Calculated properties

Calculations on tetragonal LiCaUF8 (lithium calcium uranium fluoride) (I-4) with r2SCAN+U (remark: without LO-TO splitting) yield a highest optical phonon frequency at Γ of 546 1/cm.
Calculations on hole transport in triclinic S$_{4}$I$_{2}$O$_{15}$ (P1, #1) with r2SCAN with spin–orbit coupling (remark: The holes are so heavy that they may hop rather than move in bands, which the calculation assumes) yield a Seebeck coefficient (1e+18 cm⁻³ doping, 900 K) of 744 μV K⁻¹, a Seebeck coefficient (1e+19 cm⁻³ doping, 900 K) of 545 μV K⁻¹, a Seebeck coefficient (1e+20 cm⁻³ doping, 900 K) of 347 μV K⁻¹ and a Seebeck coefficient (1e+21 cm⁻³ doping, 900 K) of 146 μV K⁻¹.
With r2SCAN, we obtain for CsY(BH4)4 (I41/a) (remark: has imaginary modes; without LO-TO splitting) a highest optical phonon frequency at Γ of 2586 1/cm.
With r2SCAN, we obtain for tetragonal CuGaGeS$_{4}$ (I-4, #82) an rms atomic displacement of copper per Cartesian direction at 0 K of 0.052 angstrom, an rms atomic displacement of gallium per Cartesian direction at 0 K of 0.044 angstrom, an rms atomic displacement of germanium per Cartesian direction at 0 K of 0.040 angstrom and an rms atomic displacement of sulfur per Cartesian direction at 0 K of 0.051 angstrom.
With r2SCAN+U, we obtain for rhombohedral BiFe(BO$_{3}$)$_{2}$ (R-3, #148) a mass-specific isochoric heat capacity at 298 K of 0.427 kJ/(kg K).
With r2SCAN, we obtain for hexagonal Sm$_{2}$OSeF$_{2}$ (P6$_{3}$/m, #176) an ε$_{∞}$ of 4.45, an ionic dielectric constant of 8.83, an index of refraction of 2.11, a birefringence of 0.175, a normal-incidence reflectance below the band gap of 0.127 and an electronic polarisability of 13.1 Å³ per formula unit.
Calculations on monoclinic MnPtSe$_{4}$ (C2/m, #12) with r2SCAN+rVV10 yield an average vibrational frequency of the manganese atoms of 209 1/cm, an average vibrational frequency of the platinum atoms of 137 1/cm and an average vibrational frequency of the selenium atoms of 157 1/cm.
With r2SCAN with spin–orbit coupling, we obtain for hole transport in orpiment (As$_{2}$S$_{3}$) a Seebeck coefficient (1e+18 cm⁻³ doping, 600 K) of 660 μV K⁻¹, a Seebeck coefficient (1e+19 cm⁻³ doping, 600 K) of 462 μV K⁻¹, a Seebeck coefficient (1e+20 cm⁻³ doping, 600 K) of 267 μV K⁻¹ and a Seebeck coefficient (1e+21 cm⁻³ doping, 600 K) of 101 μV K⁻¹.
With r2SCAN, we obtain for FeAs4 (C2221) (remark: signs depend on the cell's orientation) a piezoelectric strain constant d14 of -2.9 pC/N, a piezoelectric strain constant d25 of -3.7 pC/N and a piezoelectric strain constant d36 of 3.2 pC/N.
Calculations on Zr(C2O4)(OH)2 (C2/c) with r2SCAN yield a mass-specific isochoric heat capacity at 298 K of 0.714 kJ/(kg K).
With r2SCAN+rVV10, we obtain for orthorhombic HgCd$_{2}$Te$_{3}$ (Cmc2$_{1}$, #36) (for T = 300 K) a 3rd-order/2nd-order force ratio in percent for thermal displacements with classical statistics of 26, a % of heat-carrying phonon scattering from 4ph processes of 33 and a coherences' conductivity κ$_{C}$ as a percentage of total lattice thermal conductivity of 14.
Calculations on tetragonal FePd$_{2}$ (I4/mmm, #139) with PBEsol yield a λ$_{ep}$ (minority spin) of 0.44 and a transport e-ph coupling strength of minority-spin electrons of 0.46.